At the transition-state theory on r2SCAN+rVV10 level, the reaction [C6H15O3Si]* + Ru(EtCp)2 → EtCp* + [C6H15O3Si]Ru(EtCp)* (Ru(EtCp)2 = bis(ethylcyclopentadienyl)ruthenium) at a full inhibitor layer of trimethoxy(propyl)silane (bound by Si(nPr)(OMe)3 → SiC6H15O3* + ½ H2; 1.9 per nm²) on clean ruthenium (0001) surface (A = 1.57 nm², P = 10 Pa) (remark: not checked against measurements; a higher saddle may lie on the way; with estimated vibrations) shows a log10 of the prefactor of the reaction from the adsorbed state in s⁻¹ at 250 °C of 12.8 and a log10 of the first-order rate constant for reaction of the adsorbed species, in s⁻¹, at 250 °C of -21.7.